Simulation summary

GeSe glass, reaction Ge-Ge + CH3OH → Ge-OCH3 + H-Ge of one molecule with one Ge-Ge bond, at one representative 2.72 Å bond, attacked Ge coordinated to 2 Se and 1 Ge, leaving Ge coordinated to 2 Se and 2 Ge at 114°, 115° and 127° to that bond by r²SCAN on r²SCAN+rVV10 geometries (remark: the same calculation in r2SCAN+rVV10 missed its lab check on reaction energies; a learned potential made the glass; includes a lasting rearrangement of the glass) => ΔE_rxn (vs. free molecule + empty glass, negative = favourable) 1.44 eV
bare Ru(0001), ordered monolayer of the phosphonic acid C12H11O3P (R-PO(OH)2 → RPO3H* + ½ H2, R = biphenyl-4-yl) by BEEF-vdW on rev-vdW-DF2 geometries (remark: not checked against measurements; a small difference, which magnifies errors) => energy change per molecule added on taking the packing density from 3.97 to 4.54 per nm² (negative if energy is released) 0.1 eV